We ran DFT (PBEsol) on orthorhombic Ca$_{2}$SiTe$_{2}$Se$_{2}$ [No. 65] and found that its average distance from Te to the nearest atom is 2.716 Å.
We ran HSE06 hybrid DFT on Sr2Te3Se3 [Cm] and found that its average distance from Te to the nearest atom is 2.652 Å and its average distance from Se to the nearest atom is 2.583 Å.
We ran r2SCAN meta-GGA on La4Te3S5 [P2] and found that its average distance from Te to the nearest atom is 2.831 Å.
When ordered LaInZnTe0.5Se2.5 [#6] is calculated with HSE06 hybrid DFT, the average distance from Te to the nearest atom is 2.651 Å and the average distance from Se to the nearest atom is 2.684 Å.
When Cs2KRbTe6 [Cm] is calculated with HSE06 hybrid DFT, the average distance from Te to the nearest atom is 2.769 Å.